formula & space group & method & average distance from the O site to its 4 nearest neighbors [Å] \\
\hline
Mg2Cd2Zn2SO5 & C2, No. 5 & r²SCAN & 2.085 \\
LiHg2TlSe2O2 & C2, No. 5 & r²SCAN & 2.184 \\